With DFT (r2SCAN), we obtain for a Zn atom (bonded to 4 O; to 5 O without the defect; 2.53 Å from the defect) at an O vacancy holding one H (charge +1; as H on metal; the missing O was bonded to 1 In, 1 Ga and 1 Zn; nearest metals Ga at 2.0 Å, In at 2.3 Å, Zn at 2.5 Å, Ga at 2.8 Å and Ga at 3.2 Å) in amorphous InGaZnO4 (remark: not checked against measurements; a learned potential made the glass; without the cell's charged background, about 0.2 eV higher per unit of positive charge; with the core hole its sign may differ) an initial-state Zn 1s core-level binding energy shift relative to the Zn average in the defect-free film of 0.76 eV and a change in the atom's initial-state Zn 1s binding energy on introducing the defect of 0.73 eV.